Calculated properties

Bi2CaO6Sn in R3, antimony on the tin site (Sb_Sn), 1 out of 4; WC (remark: doubtful: it includes the strain energy of another functional's geometry); substitution energy E_sub: 2.14 eV
RuAl2 in I4/mmm, Hf substituting for Ru, 1 in 9; r2SCAN meta-GGA; substitution energy E_sub: 3.57 eV
D022 TaAl3 in I4/mmm, Re substituting for Al (site 1 of 2), 1 in 27; r2SCAN+SOC (remark: doubtful: it includes the strain energy of another functional's geometry); substitution energy E_sub: 1.70 eV
Ga5HfMn2 in C2/m, tantalum on the hafnium site (Ta_Hf), 1 out of 4; r2SCAN meta-GGA; substitution energy E_sub: 1.21 eV